DFT results

CsGdHgSe3 in Cmcm; r2SCAN+rVV10; unsigned on-site spin magnetic moment (Gd, w/ SOC): 6.96 μB
Ba2NpSnS6 in P2_1/c; r2SCAN+rVV10; unsigned on-site spin magnetic moment (Np, w/ SOC): 2.73 μB; total spin magnetic moment with spin-orbit coupling: 2.86 μB per formula unit
RaMnP2O7 in P-1; r2SCAN+U; unsigned on-site spin magnetic moment (Mn, w/ SOC): 4.18 μB
CoNbTe2 in Cmce; r2SCAN+rVV10; unsigned on-site spin magnetic moment (Co, w/ SOC): 1.17 μB